Computed values

Ba2 Cu3 P4 (Ibam, #72), r2SCAN structure, axes c < a < b; HSE06 + Boltzmann transport with a constant mean free path (remark: not checked against measurements); transverse orbital magnetoresistance Δρ/ρ (averaged over three axes, with field times mean free path at 100 T nm): 1.1 %; transverse orbital magnetoresistance Δρ/ρ (averaged over three axes, with field times mean free path at 1000 T nm): 25 %; longitudinal orbital magnetoresistance Δρ/ρ (averaged over three axes, with field times mean free path at 100 T nm): 0.24 %; longitudinal orbital magnetoresistance Δρ/ρ (averaged over three axes, with field times mean free path at 1000 T nm): 6.8 %
Mo1 Si2 (I4/mmm, #139), vacancy-mediated Si self-diffusion jump, 2.63 Å jump with fractional vector -0.5, -0.5, -0.17; PBEsol + a wind-force scattering model (remark: the same calculation in r2SCAN missed its lab check; the scattering model may not suit this case; may be far off, as the crystal has few carriers; its sign is often wrong in transition metals); electron-wind coefficient K, the wind's effective charge times the resistivity (negative if pushed along the electron flow) (current along the jump): 40 μΩ cm
Ge(110) surface with all other surface sites capped by H, reaction P(SiH3)3(g) → P(SiH3)2* + SiH3* (dissociative adsorption) at two bonded surface atoms (bare Ge and bare Ge), 1.36 nm² cell; r²SCAN+rVV10 (remark: not checked against measurements); adsorption energy before reaction (negative if bound): -0.95 eV; reaction energy (from the separated reactants to the product): -1.56 eV
one H atom captured in an O vacancy in a-InGaZnO_x (In:Ga:Zn = 1:2:1), charge +1, with H bonded to Zn at 1.70 Å, Zn at 1.71 Å, and 2.87 Å from the nearest O; r2SCAN (remark: a learned potential made the glass; this method's wavenumbers just missed their lab check); highest harmonic wavenumber of H: 1450 cm-1; Bader charge of H: -0.45 e
gaseous RuCl(CO)4⁺, singlet, cation of: tetracarbonylchlororuthenium; ωB97X-D3(BJ); zero-point energy: 0.977 eV
bare Ru(0001), ordered monolayer of the carboxylic acid C12H24O2 (R-COOH → RCOO* + ½ H2, R = undecyl), 4.54 molecules per nm², 2 per cell; rev-vdW-DF2 (remark: this kind of calculation missed its lab check; such changes were mostly too negative); change in work function on coating: -1.56 eV
the aqueous cleavage of the Si-Ge bond of SiH(OH)2-GeH3 (a cluster model of SiGe) by HF2⁻, 3 further explicit waters, etchant at 1 mol/L, associative path; DLPNO-CCSD(T)/CBS//B3LYP-D4 plus ωB97M-V/SMD solvation (remark: this method missed its lab check; ωB97M-V's barriers for Ge and SiGe are far above those from measured etch rates); Gibbs energy barrier at 25 °C (largest rise from the reactants or any minimum reached first): 53.5 kJ/mol; log10 of the Eyring rate per bond in s⁻¹ (25 °C, 1 mol/L of etchant): 3.4
a-InGaZnO₄ (cooling rate 270 K/ps), In atom (with a share of the trapped electrons; neighbours O at 2.09, 2.23, 2.31 and 2.59 Å; nearest metal Zn at 2.50 Å; 4.33 Å from the defect) at interstitial H (charge -1; as a hydroxyl; nearest metals Ga at 2.5 Å, Zn at 2.6 Å, Ga at 2.6 Å, In at 2.8 Å and Ga at 3.0 Å); HSE06 on r²SCAN geometries (remark: such values missed their lab check, which had only other elements; a learned potential made the glass; metals trap two of the electrons, and in HSE06 such forms are almost never as stable as charge +1; includes a lasting rearrangement of the glass); quadrupole coupling C_Q of ¹¹⁵In: -496 MHz; field-gradient asymmetry η: 0.18
a shorted capacitor of polar (Pca21) Hf0.5Zr0.5O2 (111) between Ru(0001) electrodes, 6 cation planes thick, ordered alloy, hcp Ru strained to fit the film, abrupt single-domain model, polarization counted from cubic fluorite, with 1 O removed for each outermost cation at its top interface, polarized toward the top interface; PBEsol with a finer k-mesh on r²SCAN+rVV10 geometries (remark: not checked against measurements; includes any change in the interface's reconstruction); energy change from the stoichiometric interface (relative to O2 at 0 K, uncorrected): 4.03 eV per O removed
amorphous indium-gallium oxide (2:1 In:Ga), In atom (neighbours O at 2.04, 2.11, 2.16, 2.16 and 2.18 Å; nearest metal Ga at 3.09 Å; 2.27 Å from the defect) at an O vacancy (charge +1; the missing O was bonded to 2 In and 2 Ga; nearest metals In at 1.8 Å, Ga at 2.0 Å, In at 2.3 Å, Ga at 2.8 Å and Ga at 3.4 Å); HSE06 on r²SCAN geometries (remark: not checked against measurements; a learned potential made the glass; it may ionize in a larger cell; this method's Ga and In couplings were 30 to 70% too small in two measured radicals; the isotropic part lacks core polarization; this form is never the stable one in HSE06); isotropic ¹¹⁵In hyperfine coupling: 405 MHz; principal ¹¹⁵In hyperfine value (smallest in size): 384 MHz; principal ¹¹⁵In hyperfine value (middle in size): 386 MHz; principal ¹¹⁵In hyperfine value (largest in size): 445 MHz
the gas-phase dissociative ionization e⁻ + Ge(vinyl) → Ge⁺ + C2H3 + 2 e⁻; B2GP-PLYP-D3(BJ)//ωB97X-D3(BJ) (remark: not checked against measurements); thermochemical threshold energy at 0 K: 10.78 eV
monoclinic HfO₂, hafnium interstitial, net spin 0 μB at charge 0 and 1 μB at charge -1; r2SCAN (remark: one vibration describes it poorly; from an extrapolated curve; such values missed their lab check); Huang Rhys factor (charge -1, from the geometry of charge 0): 52
bond-breaking step that turns adsorbed CH₂C into adsorbed CHC plus hydrogen adatom on Si/Ti-terminated Ti₅Si₃(0001); optB88-vdW//rev-vdW-DF2 (remark: the same calculation in rev-vdW-DF2 missed its lab check; the program warned about an electronic state); activation barrier from the adsorbed reactant: 0.33 eV
cubic GaP, hydrogen interstitial, charge -1, no free-carrier scattering; PBEsol (partly with r²SCAN force constants) + T-matrix and Boltzmann transport (remark: the same calculation in r2SCAN missed its lab check on dopants that give free carriers; the defect's scattering is probably a little low; may not be converged in the phonon mesh); lattice thermal conductivity at 300 K (1e17 defects/cm³): 96.0 W/(m K); lattice thermal conductivity at 300 K (1e18 defects/cm³): 89.5 W/(m K); lattice thermal conductivity at 300 K (1e19 defects/cm³): 67.2 W/(m K); lattice thermal conductivity at 300 K (1e20 defects/cm³): 35.3 W/(m K); lattice thermal conductivity at 300 K (1e21 defects/cm³): 15.0 W/(m K)
gas-phase dissociative ionization e⁻ + SiEt(OMe)2 → Si(OMe)2⁺ + C2H5 + 2 e⁻; PBE0-D3(BJ)//ωB97X-D3(BJ) (remark: not checked against measurements); thermochemical threshold energy at 0 K: 10.04 eV
Re4 Si2 Y1 (P4₂/mnm, #136), r2SCAN structure; PBEsol + Boltzmann transport with a constant relaxation time (remark: the same calculation in r2SCAN missed its lab check on Hall coefficients for a constant mean free path; so anisotropic that a polycrystal's value can lie far from the mean); ordinary weak-field Hall coefficient at 295 K (negative if electron-like) (field along a): 0.768 ×10⁻¹⁰ m³/C; ordinary weak-field Hall coefficient at 295 K (negative if electron-like) (field along c): 0.242 ×10⁻¹⁰ m³/C; ordinary weak-field Hall coefficient at 295 K (negative if electron-like) (averaged over directions): 0.593 ×10⁻¹⁰ m³/C